Computed values

| compound | system | theory | remark | lowest net atomic charge on Cl from Hirshfeld population analysis [e] | most positive Hirshfeld charge on a single Cl atom [e] |
|---|---|---|---|---|---|
| gaseous MoCl3(NCMe)2⁻ | quintet, in loosely held pieces, anion of: bis(acetonitrile)trichloromolybdenum | ωB97X-D3(BJ) | a ground state's spin is unsure | -0.45 | -0.44 |